Simulation summary

gaseous WF5(OiPr), name: pentafluoro(isopropoxo)tungsten | binary-encounter-Bethe (BEB) theory on G0W0 levels//ωB97X-D3(BJ) (remark: not checked against measurements) | total electron-impact ionization cross section at 200 eV: 16.8 Å² | total electron-impact ionization cross section at 500 eV: 10.7 Å² | total electron-impact ionization cross section at 1000 eV: 6.74 Å²
gaseous WO2F2, name: difluorodioxotungsten | binary-encounter-Bethe (BEB) theory on G0W0 levels//ωB97X-D3(BJ) (remark: not checked against measurements) | total electron-impact ionization cross section at 200 eV: 8.20 Å² | total electron-impact ionization cross section at 500 eV: 5.32 Å² | total electron-impact ionization cross section at 1000 eV: 3.36 Å²